- GaAl2As2P (Cm), +3.6% strain applied along the [100] axis: DFT (PBE) lattice constant a 13.74 Å, lattice constant b 3.987 Å, lattice constant c 5.629 Å, density 3.644 g/cm³, mean distance to the nearest neighbour 2.437 Å, shortest distance from As to its first shell of neighbours 2.473 Å